According to HSE06, Re<sub>Be</sub> in wurtzite beryllium monoxide (P6<sub>3</sub>mc, No. 186) (remark: spin-orbit coupling matters here, and is left out; less sure for a partly filled d or f shell; a charge may not be stable; the carriers may be the host's own; the host's gap may be too narrow) has a transition level above valence band (+4/+3) of 0.23 eV and a transition level below conduction band (+4/+3) of 9.33 eV.
At the DD-r2SCAN level, the Zn<sub>Al</sub>–v<sub>N</sub> pair in w-aluminium nitride (total spin moment of 1 μB in the -1 charge state and 0 μB in the -2 charge state) shows a transition level above valence band (-1/-2) of 6.10 eV and a transition level below conduction band (-1/-2) of 0.54 eV.
According to DD-RSH-CAM, Ru<sub>Sc</sub> in cubic scandium sesquioxide (at the 8a Wyckoff position with 6 O nearest neighbours, average distance 2.12 Å) (remark: less sure for a partly filled d or f shell; the host's gap may be too wide) has a transition level above valence band (+2/+1) of 2.35 eV, a transition level below conduction band (+2/+1) of 4.93 eV, a transition level above valence band (+1/0) of 3.51 eV, a transition level below conduction band (+1/0) of 3.77 eV, a transition level above valence band (0/-1) of 4.60 eV and a transition level below conduction band (0/-1) of 2.67 eV.
According to HSE06, S on O's site in α-Ga2O3 (R-3c) (remark: the host's gap may be too narrow) has a transition level above valence band (+4/0) of 1.94 eV and a transition level below conduction band (+4/0) of 2.70 eV.
At the r²SCAN level, Se<sub>O</sub> in monoclinic zirconium(IV) oxide (P2<sub>1</sub>/c, No. 14) (at the O site with 4 Zr neighbors (average distance 2.21 Å), spin moment 0 μB in the +4 charge state and 1 μB in the +3 charge state, with the +3 charge state in a metastable structure) (remark: it has rearranged away from the named sites; one charge is never the lowest (negative U); this method missed its lab check) shows a transition level above valence band (+4/+3) of 1.90 eV and a transition level below conduction band (+4/+3) of 2.25 eV.
At the DD-r2SCAN level, N<sub>O</sub> in rhombohedral perovskite lanthanum aluminium oxide (net magnetization 1 μB (q = +2), 2 μB (q = +1), metastable geometry for q = +1) (remark: one charge is never the lowest (negative U)) shows a transition level above valence band (+2/+1) of 5.13 eV and a transition level below conduction band (+2/+1) of 1.12 eV.
At the r²SCAN level, the S<sub>C</sub>–N<sub>i</sub> pair in 4H-carborundum (at the h site of C, total magnetic moment 0 μ_B for q = +1 and 1 μ_B for q = 0, metastable configuration for q = 0) (remark: one charge is never the lowest (negative U); this method missed its lab check) shows a transition level above valence band (+1/0) of 2.44 eV and a transition level below conduction band (+1/0) of 0.17 eV.
According to DD-r2SCAN, As<sub>Al</sub> in corundum (aluminum(III) oxide) (total spin moment of 1 μB in the +1 charge state and 0 μB in the 0 charge state) (remark: one charge is never the lowest (negative U)) has a transition level above valence band (+1/0) of 4.57 eV and a transition level below conduction band (+1/0) of 5.58 eV.
At the HSE06 level, Li<sub>Zr</sub> in hafnium zirconate (P-1, No. 2) (atomically ordered alloy) (remark: a charge may not be stable; the host's gap may be too narrow) shows a transition level above valence band (+1/0) of 1.51 eV, a transition level below conduction band (+1/0) of 3.93 eV, a transition level above valence band (0/-1) of 1.59 eV and a transition level below conduction band (0/-1) of 3.86 eV.
According to G₀W₀@r2SCAN + r2SCAN relaxation energies, Se on F's site in CaF2 (Fm-3m) (remark: the host's gap may be too narrow; not converged with the cell's size; not checked against measurements) has a transition level above valence band (+1/0) of 5.43 eV and a transition level above valence band (0/-1) of 6.65 eV.
At the r²SCAN level, the Ti<sub>Hf</sub>–N<sub>i</sub> pair in m-hafnium(IV) oxide (net magnetization 0 μB (q = -1), 1 μB (q = -2), metastable geometry for q = -2) (remark: one charge is never the lowest (negative U); this method missed its lab check) shows a transition level above valence band (-1/-2) of 3.70 eV and a transition level below conduction band (-1/-2) of 0.89 eV.
According to HSE06, Bi on Si's site next to Bi on Si's site in diamond cubic Si (Fd-3m) (net spin 0 μB at charge +2 and 1 μB at charge +1) (remark: one charge is never the lowest (negative U); the pair isn't bound at some charges; depends on the cell's size) has a transition level above valence band (+2/+1) of 0.81 eV and a transition level below conduction band (+2/+1) of 0.33 eV.
At the DD-r2SCAN level, Mo on Sn's site in rutile SnO2 (P42/mnm) (in its lowest form at each charge) (remark: not checked against measurements) shows a transition level above valence band (+2/+1) of 1.61 eV, a pressure coefficient of the transition level's height above the valence band (+2/+1) of 1 meV/GPa and a pressure coefficient of the transition level's depth below the conduction band (+2/+1) of 53 meV/GPa.
At the HSE06 level, W<sub>i</sub> in cristobalite-like germanium(IV) selenide (I-42d, No. 122) (remark: a lower state may be missing; spin-orbit coupling matters here, and is left out; less sure for a partly filled d or f shell; the host's gap may be too narrow; this method missed its lab check) shows a transition level above valence band (+3/+2) of 0.53 eV, a transition level below conduction band (+3/+2) of 1.91 eV, a transition level above valence band (+2/+1) of 1.16 eV, a transition level below conduction band (+2/+1) of 1.28 eV, a transition level above valence band (+1/0) of 1.48 eV and a transition level below conduction band (+1/0) of 0.96 eV.
According to HSE06, interstitial Ag in MgAl2O4 spinel (Fd-3m) (remark: a lower state may be missing; less sure for a partly filled d or f shell; the host's gap may be too narrow; this method missed its lab check) has a transition level above valence band (+3/+2) of 0.78 eV, a transition level below conduction band (+3/+2) of 6.40 eV, a transition level above valence band (+2/+1) of 1.42 eV, a transition level below conduction band (+2/+1) of 5.76 eV, a transition level above valence band (+1/-1) of 6.44 eV and a transition level below conduction band (+1/-1) of 0.74 eV.
According to HSE06, K<sub>Ga</sub> in IGZO (R3m, No. 160) (remark: the host's gap may be too narrow) has a transition level above valence band (0/-1) of 0.61 eV and a transition level below conduction band (0/-1) of 2.44 eV.
At the G₀W₀@r2SCAN + r2SCAN relaxation energies level, Au<sub>i</sub> in zincblende boron monoarsenide (remark: a lower state may be missing; not converged with the cell's size; spin-orbit coupling matters here, and is left out; less sure for a partly filled d or f shell; a charge may not be stable; not checked against measurements) shows a transition level above valence band (0/-1) of 1.62 eV.
At the DD-RSH-CAM level, Pd on Si's site in ZrSiO4 (I41/amd) (remark: less sure for a partly filled d or f shell; the carriers may be the host's own; a charge may not be stable) shows a transition level above valence band (+2/+1) of 0.44 eV and a transition level below conduction band (+2/+1) of 7.56 eV.
According to DD-RSH-CAM + a hydrogenic model with r2SCAN's band mass, Sr<sub>Sb</sub> in BiSbTe<sub>3</sub> (P2/m, No. 10) (atomically ordered alloy) (remark: an unsure finite-size correction; spin-orbit coupling matters here, and is left out; this method missed its lab check) has a transition level above valence band (0/-1) of 0.00 eV and a transition level below conduction band (0/-1) of 0.47 eV.
At the HSE06 level, Zr on Y's site in cubic Y2O3 (Ia-3) (on the Y site with 6 O neighbours at a mean 2.28 Å, net spin 1 μB at charge 0 and 0 μB at charge -1, in a metastable form at charge -1) (remark: the host itself traps this carrier about as well) shows a transition level above valence band (0/-1) of 5.42 eV and a transition level below conduction band (0/-1) of 0.24 eV.
According to HSE06, Ru<sub>Al</sub> in InAlP<sub>2</sub> (P-4m2, No. 115) (remark: less sure for a partly filled d or f shell; a charge may not be stable) has a transition level above valence band (-1/-2) of 2.11 eV and a transition level below conduction band (-1/-2) of 0.15 eV.
At the G₀W₀@r2SCAN + r2SCAN+rVV10 relaxation energies level, F<sub>Se</sub> in MgZnSe<sub>2</sub> (P-4m2, No. 115) (atomically ordered alloy) (remark: the host's gap may be too narrow; not converged with the cell's size; not checked against measurements) shows a transition level above valence band (+1/-1) of 2.83 eV.
At the r2SCAN+rVV10 on r2SCAN geometries level, one Ni interstitial in carbon-doped oxide (SiCOH) with one in four bridges being CH<sub>2</sub> (lowest-energy site per supercell, averaged over supercells) (remark: not checked against measurements; the glass is a bond-switching model) shows a transition level above valence band (+2/+1) of 0.47 eV, a transition level above valence band (+1/0) of 2.67 eV and a transition level above valence band (0/-1) of 4.04 eV.